r²SCAN+rVV10 gives Hf2SeS3 [#164] a distance to the next valence band of 0.00 eV. DFT-HSE06 predicts that CaEuCd2Pb2 [#156] has a theoretical band gap of 0.00 eV. DFT-r2SCAN gives NpFe2Si2 [#139] a bulk modulus of 107 GPa. DFT-r2SCAN predicts that BaIn2Ga [#38] has a field gradient Vzz (Ga) of -1.10 ×10²¹ V/m², a field gradient's asymmetry (Ga) of 0.32, a quadrupole coupling size (Ga) of 4.56 MHz and a highest NQR line (Ga) of 2.32 MHz. r²SCAN+rVV10 predicts that In5Te3 [#63] has an interband ε2 (0.5 eV) of 37, an interband ε2 (0.75 eV) of 23, an interband ε2 (1 eV) of 21, an interband ε2 (1.25 eV) of 29, an interband ε2 (1.5 eV) of 34 and an interband ε2 (2 eV) of 32. r²SCAN+rVV10 predicts that K2PmTbSe4 [#10] (remark: 4f levels left out) has a theoretical least direct gap of 2.17 eV. r²SCAN+rVV10 gives HgGa4Sb4Te [#160] a nearest neighbours (Ga–Te) of 2.62 Å, a nearest neighbours (Ga–Sb) of 2.65 Å and a nearest neighbours (Hg–Sb) of 2.71 Å. DFT-r2SCAN gives Y2MnN3 [Immm] a volume of 12.9 Å³ per atom. r²SCAN+rVV10 gives C8H17N5O2 [#2] an electron density of states mass of 6.4 m_e, an effective density of conduction states at 300 K of 4.1e+20 per cm³, a distance to the next conduction band of 0.07 eV, a hole mass of 5.5 m_e, a hole density of states mass of 6.8 m_e and an effective density of valence states at 300 K of 4.4e+20 per cm³. DFT-r2SCAN predicts that CeCuTeS [#14] has a volume of 23.2 Å³ per atom. DFT-r2SCAN predicts that CaMgAl [Imma] has a resistivity times mean free path along worst axis of 16.1 ×10⁻¹⁶ Ω m². DFT-r2SCAN predicts that La5Cu4P4O4Cl2 [I4/mmm] has an electrons per atom (filled shells, P 3p) of 3.9, a band centre from the Fermi level (filled shells, P 3p) of -3.53 eV, an electrons per atom (filled shells, O 2p) of 4.7, a band centre from the Fermi level (filled shells, O 2p) of -3.35 eV, an electrons per atom (filled shells, Cl 3p) of 5.4 and a band centre from the Fermi level (filled shells, Cl 3p) of -4.11 eV. DFT-r2SCAN gives ScPdAl2 [#63] a colour CIELAB (L*) of 78, a colour CIELAB (a*) of 1, a colour CIELAB (b*) of 5 and a colour CIELAB (C*) of 5. DFT-r2SCAN predicts that Mn2S3 [R-3] has a magnetic moment of 0.00 μB per atom. DFT-r2SCAN gives MoRhP [P-62m] a states at the Fermi level per eV per atom of its element (Mo 4d) of 0.64, a states at the Fermi level per eV per atom of its element (Rh 4d) of 0.40 and a states at the Fermi level per eV per atom of its element (P 3p) of 0.040. DFT-HSE06 predicts that Ag2PbSeS [#108] has a theoretical band gap of 0.99 eV.